Computed values

## monoclinic YAl3N4 (space group Cm, No. 8), Ta at the Y position (TaY), alloy with ordered site occupancies
DD-RSH-CAM results
Ta–N nearest-neighbour bond length for charge +2: 1.90 Å
off-centre displacement of the Ta atom at charge +2: 0.03 Å
Ta–N nearest-neighbour bond length for charge +1: 1.94 Å
off-centre displacement of the Ta atom at charge +1: 0.17 Å
Ta–N nearest-neighbour bond length for charge 0: 1.94 Å
off-centre displacement of the Ta atom at charge 0: 0.27 Å